Computed values

Crystal  Space group  System  lab value  Theory  Remark  Electron affinity χ [eV]
At2Cs2ORb2(100)  I4/mmm  5.7 Å slab  -  r²SCAN  -  1.3
CsKO(001)  C2/m  6.8 Å slab  -  GAM  -  1.7
RaO  -  (11-20) film, about 12 Å thick, with Sr for the outermost Ra  -  HSE  -  0.7
O4Sn3Zn  Amm2  free-standing 2D crystal, 1 monolayer  -  r²SCAN+D3(BJ)  doubtful  2.2
In3NP2(110)  Cmc21  11.5 Å slab  -  vdW-DF-C09  -  4.4
BiBrS  P21/m  free-standing 2D crystal, 5L  -  HISS  -  4.8
AlPSSi  -  free-standing 2D crystal  -  r²SCAN  doubtful  4.3
I2RbTl(11-20)  R3m  9.8 Å slab  -  HISS  -  1.9
ordered PtS0.5Se1.5  -  free-standing 2D crystal  -  HSE  doubtful  4.4
BiScTe3  R3m  free-standing 2D crystal, 2L  -  HSE06+D3  doubtful  5.2
Ir2S3  Pbcn  (010) surface, 12.0 Å film  -  r²SCAN  -  5.3
ordered LiTe0.5S1.5(001)  P21/c  7.7 Å slab  -  rMS-RPBEl  -  4.1
Se4TeZr  P2/m  free-standing 2D crystal, 1 monolayer  -  LDA  -  4.9
Cl6ReTl2(111)  Fm-3m  5.6 Å slab  -  BLYP  not the ground state  4.4
Se3Y2(10-11)  R-3c  8.8 Å slab  -  r²SCAN+rVV10  -  4.3
Li2N2Ti(11-20)  P-3m1  9.1 Å slab  -  HSE12s  -  1.6
Ag2CdP2S6  -  neutral P-on-Ag antisite defect in a sheet, 33-site supercell  -  r²SCAN  doubtful  4.1
Pb3S5Zn2(010)  C2/m  6.1 Å slab  -  HSE  -  4.0
Al2Ga2InN5(110)  I4mm  6.4 Å slab  -  GGA-PBEsol  -  4.2
FrNa2S4Sb(100)  I-42m  7.3 Å slab  -  r²SCAN+rVV10  -  3.4
MnO2  I4/m  (110) surface, 6.9 Å film  MnO2 (β, P42/mnm): electron affinity 5.29 eV (pyrolytic, high vacuum after heat treatment)  r²SCAN  not the ground state  7.1
Hg4Se2Te3Zn(11-20)  R3m  8.9 Å slab  -  HISS  -  4.1
ClNaO2(100)  C2/c  11.6 Å slab  -  HISS  -  1.3
CaMgGe  Pnma  (100) surface, 7.4 Å film  -  HSE  -  1.9
O5V2  C2/m  free-standing 2D crystal, 2L  O5V2 (Pmmn): electron affinity 6.46 eV  mBEEF  -  7.0
NaAgN2O4  Fdd2  (100) surface, 9.6 Å film  -  GGA-PBEsol  -  3.6
CdMgSSe(100)  Pmn21  10.4 Å slab  -  BLYP  -  3.7
TlCdCrCl6  P312  (11-20) surface, 9.7 Å film  -  optB88-vdW  -  5.7
Sc2Bi2Sb2Te9  -  sheet  -  r²SCAN  -  4.2
KNaCdSnS4  I-4  (100) surface, 7.0 Å film  -  HSE  -  3.5
MoReSe6Ta  Cm  free-standing 2D crystal, 3L  -  r²SCAN+D3(BJ)  doubtful  4.3
imiterite (Ag2HgS2)  P21/c  (010) surface, 11.8 Å film  -  HSE  -  4.3